First-principles data

[HSE06+D3] rhombohedral GaPb₂O₃Cl (R32): magnetic moment = 0.00 μ_B/atom
[r²SCAN] monoclinic Fe₂Na₃O₆ (C2): E_form = -1.53 eV per atom
[r2SCAN+rVV10] trigonal Pb₃Mg₃HfO₁₄S₂ (P321): theoretical bandgap energy = 3.76 eV
[r²SCAN] orthorhombic WTa₄C₃ (Cmcm), spin-unpolarized: ρ = 15.31 g/cc, energy of cohesion = 8.34 eV per atom, density of states at the Fermi level = 0.201 per eV per atom
[GGA-PBE] monoclinic Be₁₅Cu₂Sc₂ (C2/m): average volume per atom = 9.9 A^3/atom
[r2SCAN+U] orthorhombic Co₂SrO₃ (Cmc2₁): average volume per atom = 14.3 A^3/atom
[r2SCAN+rVV10] Ni3CdN (Pm-3m): magnetic moment = 0.00 μ_B/atom
[PBE+U linear response] tetragonal PdCoK₂F₆ (P4/m), transition: Néel: Weiss temperature from linear-response exchange parameters = -385 K, energy width of the spin-wave dispersion from a linear-response (LR) calculation = 194 meV, magnon velocity from linear response = 32.5 km s⁻¹
[r²SCAN] NiAs-type FeS: maximum on-site magnetic moment = 3.25 μB, saturation magnetisation μ_0M_s = 0.00 T, abs((N_↑ − N_↓)/(N_↑ + N_↓)) at EF = 0.0 %, lowest energy among non-FM spin configurations, referenced to FM = -141 meV per magnetic atom; vs expt.: ordered moment 4 μB (NiAs type, for Fe)
[r²SCAN] hexagonal GaCuU (P6₃/mmc): E_form = -0.23 eV per atom
[r2SCAN+rVV10] HgCdTe2 (I-42d): incompressibility = 43 GPa
[r2SCAN+rVV10] orthorhombic Ba₂Tb₂C₅N₁₀ (Cmcm): ρ = 3.71 g/cc, formation energy ΔEcp relative to the most competing phases = 69 meV atom⁻¹